First-principles data

According to r2SCAN meta-GGA, Ba2AlTaO6 (space group R-3m) (T = 300 K) has a cubic anharmonic force as a percentage of the harmonic force at classical thermal displacements of 14, a Γ_4ph as a percentage of Γ_total for heat-carrying phonons of 5 and a percentage contribution of tunneling to thermal conductivity of 8.
At the r2SCAN meta-GGA level, CaCu3Sn4O12 (space group Im-3) shows a mean Ca on-site force constant of 70 N/m, a mean Cu on-site force constant of 210 N/m, a mean Sn on-site force constant of 421 N/m and a mean O on-site force constant of 216 N/m.